DFT-r2SCAN run on tetragonal LaIr2Zn4 in I4/mmm, tetragonal finished: volume = 16 Å³ per atom